{"compound": "ZnCdTi2O6", "space_group": "R3", "system": "1 + 1 superlattice", "method": "AM05", "remark": "doubtful", "electron effective mass m* [m0]": 2.33}
{"compound": "TaSeS", "space_group": "R-3m", "system": "(4,4) superlattice", "method": "r2SCAN+D3(BJ)", "calculated bandgap energy [eV]": 0.00, "measured": "TaSeS (1T, P-3m1): band gap = 0 eV (a metal, no gap)"}
{"compound": "CaSn2Se3 (calcium tin selenide)", "space_group": "P-3m1", "method": "PET-MAD-S 1.6 (machine-learned potential)", "mean atomic volume [Å³/atom]": 27.3}
{"compound": "SiP", "system": "atomically thin sheet, two monolayers stacked with a 180° twist, phosphorus above silicon", "method": "HSE06+D3", "calculated bandgap energy [eV]": 1.65}
{"compound": "BaSbO3", "space_group": "C2/m", "method": "HSE06", "density ρ [g/cm^3]": 6.734, "average nearest-neighbor distance ⟨d_NN⟩ [angstrom]": 2.186, "length of lattice vector a [angstrom]": 10.36, "b-axis length [angstrom]": 5.976, "c [angstrom]": 6.001, "lattice angle β of the conventional cell [deg]": 125.3}
{"compound": "IrRhSi2 (iridium rhodium silicide)", "space_group": "P2_1/m", "system": "(1,1) superlattice", "method": "PET-OMat-S (machine-learned potential)", "elastic-constant Debye temperature T_D [K]": 416.0}
{"compound": "CdNiSn2N4 (cadmium nickel tin nitride)", "space_group": "I-4", "system": "(1,1) superlattice", "method": "HSE06", "total magnetic moment per atom [Bohr magnetons per atom]": 0.25}
{"compound": "HfNi4Ag intermetallic", "space_group": "F-43m", "method": "HSE06", "DOS near E_F (about ±0.4 eV) [states/eV per atom]": 0.431}